Calculated properties

Crystal & Symmetry & Case & Method & Mean outward NN displacement Δr around the defect [Å] & Maximum atomic displacement in the host lattice [Å] \\
\hline
RuCs₂Cl₂Br₄ & I4/mmm, tetragonal & neutral Ru monovacancy (VRu), 36-atom supercell & DFT (PBEsol) & -0.029 & 0.631 \\